Within ωB97X-D3(BJ), the gas-phase ligand exchange Rh(MeCp)(chd) + Al(CH3)3 → Rh(CH3)(chd) + Al(MeCp)(CH3)2 (chd: 1,3-cyclohexadiene) is found to have a relative entropy ΔS of the singlet TS in step 1 of 2 at 298 K and 1 bar (separated reactants as zero) of -205.6 J/(mol K) and a zero-point correction to the barrier measured from the separated reactants for step 1 of 2 on the singlet pathway of 5.5 kJ/mol. The reaction HF(g) → F(surface) + 1/2 H2(g) on clean Rh(111) surface after uptake of 1.3 F atoms/nm² (0.75 nm^2 surface supercell) was studied in RPBE//r2SCAN+rVV10 (remark: r2SCAN+rVV10 missed its lab check; its electronic state is in doubt; r2SCAN+rVV10's magnetism here may be an artefact), where its average reaction energy from zero to this coverage equals 0.49 eV. Within r2SCAN, a single F atom inserted into amorphous Hf41Si11N48 (in one cell, at the highest saddle of the easiest endless path, with nearby atoms Hf 2.12, Hf 2.12, Hf 2.20, N 2.40 Å away) (remark: a learned potential made the glass; no mode is imaginary here, as the unstable one also moves the host) is found to have a wavenumber of the lowest of three localised fluorine modes in a rigid host of 242 1/cm, a middle of the three F normal-mode frequencies in a rigid host of 472 1/cm and a wavenumber of the highest of three localised fluorine modes in a rigid host of 495 1/cm. H interstitial near the a-SiO2/β-Ga2O3(010) interface (3.4 Å into the amorphous SiO2 from interface 1, bonded to 1 O at charge +1, bonded to 1 Si at charge -1, Fermi level at the VBM of β-Ga2O3, against H2 molecules) was studied in HISS (remark: one site in one model; its depth differs with its charge; not checked against measurements), where its formation energy for a defect charge of +1 equals -4.32 eV and its formation energy for a defect charge of -1 equals 5.72 eV. Within r2SCAN, an O atom (bonded to 3 In; 1.88 Å from the defect) at interstitial H (charge +1; as a hydroxyl; nearest metals In at 2.4 Å, Zn at 2.5 Å, Zn at 2.6 Å, In at 2.6 Å and In at 2.6 Å) in amorphous mixed oxide of indium, gallium and zinc in the atomic proportions 3:1:1 (remark: not checked against measurements; a learned potential made the glass; without the cell's charged background, about 0.2 eV higher per unit of positive charge; with the core hole its sign may differ) is found to have an initial-state oxygen 1s core-electron binding energy minus its mean value in the film without defects of 0.33 eV and an initial-state chemical shift of the O 1s XPS binding energy from the same atom's defect-free value of 0.28 eV. Within PBE0-D3(BJ)//ωB97X-D3(BJ), gaseous SbMe2(OSiMe3) (name: dimethyl(trimethylsiloxo)antimony) (remark: not checked against measurements; the ion is at best metastable) is found to have an EA (adiabatic) of 0.00 eV and an anion VDE of 1.23 eV. Within r2SCAN+rVV10, a neutral As atom on C's site in H-covered (110) surface of diamond (periodic surface cell, 1.07 nm²) (remark: a carrier lies partly on the slab's underside; includes a rearrangement of the surface) is found to have a ⟨d(As–host)⟩ for the bonds of As in the top atomic layer of 1.93 angstrom. the aqueous oxidation of the Si-Ge bond of Si(GeH3)2(OH)-GeH3 (a cluster model of SiGe) by H2SO5 (3 further explicit waters, etchant at 1 mol/L, its parts already together, multistep oxidation) was studied in ωB97M-V/SMD//B3LYP-D4 (remark: this method missed its lab check; ωB97M-V's barriers for Ge and SiGe are far above those from measured etch rates), where its free energy of activation ΔG_act (25 °C, max. rise from reactants or any prior minimum) equals 82.6 kJ/mol and its log₁₀(k_TST/s⁻¹) per bond (25 °C, [preassociated etchant] = 1 M) equals -1.7. Within r2SCAN on HSE06 geometries, a chlorine substitutional on carbon next to a vanadium substitutional on silicon in 4H-SiC (#186) (4H polytype, charge +1, spin 3/2, on the quasi-cubic site of C and the quasi-cubic site of Si, about Cs symmetry, nucleus: Si with 3 C at 1.83 to 1.84 Å, 1 Cl at 2.55 Å and 2 Si at 2.61 to 2.63 Å, 4.05 Å from the atom with the most spin) (remark: the isotropic part lacks core polarization) is found to have an isotropic hyperfine interaction with the ²⁹Si nucleus of -51.8 MHz and an anisotropic HF interaction constant b for ²⁹Si (defined by A∥ = a + 2b) of -17.1 MHz. The band of the C-H stretch of CH3 bonded to N (the lower in wavenumber of 2 such; 4 modes per cell) at the reacting site after the step O-SiMe3* + Sn(NMe2)4 → O-Sn(NMe2)3* + SiMe3(NMe2) (earlier: SiMe3(NMe2) binds at O-H and loses NMe2 as HNMe2) on OH-terminated α-cristobalite SiO2(101) with 4.9 single Si-OH groups per nm² (supercell cross-section 1.6 nm²) was studied in rev-vdW-DF2 (remark: such values missed their lab check in r2SCAN+rVV10; the product may have lower forms), where its intensity-weighted average harmonic wavenumber equals 2860 1/cm. a bilayer of H-WSTe (Te-W-S from the bottom) on H-WSTe (S-W-Te from the bottom) sliding from AbA BaB to AbA CbC stacking (site letters run upward through the stack, cations lowercase and anions uppercase) was studied in rev-vdW-DF2 (remark: not checked against measurements; sensitive to the choice of valence shells), where its interlayer adhesion energy in AbA BaB stacking equals 25.02 meV Å⁻², its energy barrier along the sliding pathway from the AbA BaB-stacked structure equals 54.80 meV per unit cell, its areal energy barrier for lateral sliding out of the AbA BaB stacking order equals 5.650 meV Å⁻², its E_barrier (sliding from AbA CbC) equals 0.19 meV per unit cell and its ideal interlayer shear strength for sliding from AbA BaB stacking equals 980 MPa. Within HSE06-D3(BJ)//r2SCAN+rVV10, the reaction Be (adatom) + Ga (top layer) → Be (top layer) + Ga (adatom) (an adatom's exchange into the top layer) on clean GaP(110) (1.25 nm² cell) (remark: not checked against measurements) is found to have an energy barrier of 0.41 eV and a reverse barrier of 1.77 eV. Within r2SCAN+rVV10//rev-vdW-DF2, the reaction Ir(CH2CHCH2)3* + O* → Ir(CH2CHCH2)2* + CH2CH(CH2)O* on Ir(100) (remark: the same calculation in rev-vdW-DF2 missed its lab check; only an estimate, as no saddle converged) is found to have an E_a relative to separately adsorbed reactants of 0.38 eV. One HCl molecule in GeS2 (amorphous) was studied in rev-vdW-DF2 on r2SCAN+rVV10 geometries (remark: not checked against measurements; a learned potential made the glass; for the intact gas, which may also react with the glass), where its ΔE_sol (free gas → lowest-energy site, negative if exothermic, median over 5 cells) equals -0.45 eV. Within PBEsol ΔSCF on r2SCAN+rVV10 geometries, a Si atom (in C3H9Si; bonded to 3 C, and to 3 Co of the surface) of the adsorbed product of the step SiHMe3 → SiMe3* + H* on clean Co(0001) (adsorbed at an areal density of 1.19/nm²) (remark: not checked against measurements; the product may have lower forms) is found to have a core-level Si 2p3/2 binding-energy shift (relative to Si bonded to H and 3 C in gaseous SiHMe3, after adding the adsorbate-free surface's work function) of -1.37 eV. Within HISS, an O vacancy with added NH near the interface of amorphous La2O3 on amorphous SiO2 (z = 0.5 Å into amorphous La2O3, with z = 0 at interface 1) (remark: one site in one model; a metastable level in HSE06; the passivant doesn't stay bonded at the defect; its depth differs with its charge; the same calculation in HSE06 missed its lab check) is found to have a (+2/+1) charge transition level above the VBM of amorphous La2O3 of 2.77 eV.